{"compound": "a-InGaZnO4", "system": "O atom (bonded to 3 In and 1 Zn; 3.33 Å from the defect) at an O vacancy (charge +2; the missing O was bonded to 1 In, 1 Ga and 1 Zn; nearest metals Zn at 2.3 Å, In at 2.6 Å, Ga at 2.7 Å, Zn at 3.2 Å and In at 3.4 Å)", "method": "r²SCAN", "remark": "not checked against measurements; a learned potential made the glass; without the cell's charged background, about 0.2 eV higher per unit of positive charge; with the core hole its sign may differ", "O 1s BE shift (initial state only) vs. mean O BE of the defect-free film [eV]": -0.01, "defect-induced initial-state shift in the O 1s binding energy of the same atom [eV]": 0.20}